DFT (r2SCAN) predicts that InGaZnO4 (R3m) with Y on 11.1% of the Zn sites (1.4×10²¹ cm⁻³) (crystal with Ga and Zn in separate layers, periodic array of neutral dopants, at the undoped r2SCAN lattice, no spin-orbit coupling) (remark: not checked against measurements) has a Fermi level above the conduction band edge (undoped host with as many electrons in jellium) of 1.344 eV. r2SCAN ΔSCF on r2SCAN+rVV10 geometries predicts that a C atom (in C8H24N4Zr; bonded to 3 H and N; one of 8 alike) of reacted Zr(NMe2)4 (split into C4H12F2N2Zr (with F2 from the slab, with no bond to the surface) and 2 × C2H6N (on Si)) on Si(100)-(2×1), with one F on each dimer atom (coverage 0.85 per nm²) (remark: not checked against measurements; other products may be lower) has a core-level C 1s binding-energy shift (relative to C bonded to 3 H and N in gaseous Zr(NMe2)4, a mean over 8 such atoms) of 0.12 eV, an initial-state part of the C 1s shift (relative to C bonded to 3 H and N in gaseous Zr(NMe2)4, a mean over 8 such atoms) of 1.43 eV and a final-state (screening) part of the C 1s shift (relative to C bonded to 3 H and N in gaseous Zr(NMe2)4, a mean over 8 such atoms) of -1.31 eV. r2SCAN+rVV10 predicts that an unsupported 8-cation-layer (101) slab cleaved from ferroelectric o-Hf0.5Zr0.5O2 (Pca21) (polar axis c, Hf and Zr in alternate planes, with 1 × (3 O replaced by 2 N) on each face per 37 Å² cell, faces named by its polarization as cut) (remark: not checked against measurements) has an energy of the crystal that it was cut from relative to the bulk monoclinic (P21/c) phase of 38.7 meV per cation. PBEsol on r2SCAN+rVV10 geometries gives a freestanding HfO2 membrane with (-111) faces and 6 cation layers, derived from the monoclinic P21/c polymorph (with 2 H2O taken up on each face, doped with 1 La for Hf and 1 interstitial H per 44 Å² cell, dopants in the outermost cation layer) (remark: not checked against measurements) a solution energy (taking up hexagonal La2O3 and H2O and giving off monoclinic HfO2) of -0.643 eV per La. r2SCAN+rVV10 gives the reaction Ga(CH3)2* → GaCH3* + CH3* (decomposition of an adsorbed fragment; the group's CH3 moves to a surface Ge atom that is three or more bonds from its site, and its Ga atom bonds to a surface Ge atom that is two bonds from its site) at the two atoms of one dimer (Ge-Ga(CH3)2 and Ge-CH3) on otherwise clean Ge(001)-2×1 (2.56 nm² cell) (remark: not checked against measurements) a reaction energy of -0.32 eV and a reaction energy (to the product, at the best site found) of -0.78 eV. RPBE//r2SCAN+rVV10 gives the reaction Zr* + 4 F* + 2 SiI4(g) → Zr vacancy + ZrF2I2(g) + 2 SiFI3(g) at a top Zr atom (originally bonded to 6 F) on glassy ZrF4 (1.39 nm² supercell) (remark: r2SCAN+rVV10 missed its lab check on which materials etch; one site of one small amorphous model) an overall reaction energy per atom removed of 1.09 eV. r2SCAN + a Boltzmann size-effect model gives Ca2Pt2Cd (space group Immm) ((010) top surface, current in that plane and perpendicular to [100], single crystal with fully diffuse surfaces) (remark: not checked against measurements; its bulk resistivity comes from a calculation that missed its lab check) a thin-film resistivity at 295 K (5 nm thick) of 33.8 μΩ cm, a thin-film resistivity at 295 K (10 nm thick) of 23.9 μΩ cm and a thin-film resistivity at 295 K (20 nm thick) of 18.6 μΩ cm. r2SCAN with a full core hole predicts that an O atom (of a hydroxyl; neighbours Zn at 2.05 Å (which has 5 O), In at 2.20 Å (6 O); H at 0.969 Å; 0.97 Å from the defect) at interstitial H (charge +1; as a hydroxyl; nearest metals Zn at 2.4 Å, In at 2.6 Å, In at 2.8 Å, In at 2.8 Å and In at 3.4 Å) in In-Zn-O in the amorphous phase (In:Zn at. ratio 2:1) (1 eV broadening applied, energy calibrant: measured ZnO peak) (remark: such values missed their lab check; a learned potential made the glass; includes a lasting rearrangement of the glass) has an onset of the O K-edge absorption (where the cross-section reaches 0.25 Mb) of 532.49 eV, a centroid of the O K-edge absorption (over 528 to 548 eV) of 538.96 eV, a peak energy of the O K-edge absorption (1st of 3 peaks) of 535.2 eV, a peak energy of the O K-edge absorption (2nd of 3 peaks) of 538.5 eV and a peak energy of the O K-edge absorption (3rd of 3 peaks) of 539.9 eV. RPBE on r2SCAN geometries gives Cd migration by the vacancy mechanism in PtAl2 (space group Fm-3m) (on Al's site, paired with a vacancy of Al) (remark: the same calculation in r2SCAN missed its lab check) an activation energy of diffusion at a fixed vacancy concentration of 0.71 eV. RPBE at r2SCAN's lattice predicts that a complex of a substitutional arsenic atom and a carbon self-interstitial (As_{C}–C_{i}) in cubic carbon (space group Fd-3m) (charge +2, C1 but nearly Cs symmetry, local vibrational mode: the 3rd highest of 3 found about its light atoms, mostly of atoms other than the defect's C) has a harmonic wavenumber of 1439 cm-1. r2SCAN with HSE06 band edges gives interstitial Mn in Al8SbAs7 (space group F-43m) (an ordered alloy, with the pure elements as reservoirs) (remark: a lower state may be missing; not checked against measurements) a formation energy with Fermi level in mid gap of 1.27 eV and a most stable charge with Fermi level in mid gap of 2 e. harmonic transition-state theory on optB88-vdW//rev-vdW-DF2 predicts that the reaction Al(acac)(CH3)* → Al(acac)* + CH3* on Al/Ru-terminated RuAl(110) (acac: acetylacetonate) (remark: the same calculation in rev-vdW-DF2 missed its lab check on barriers) has a log10 of the forward rate constant in s⁻¹ (200 °C) of 9.5, a log10 of the forward rate constant in s⁻¹ (300 °C) of 10.5, a log10 of the forward rate constant in s⁻¹ (400 °C) of 11.2 and a log10 of the backward rate constant in s⁻¹ (300 °C, per site at unit coverages) of 12.6.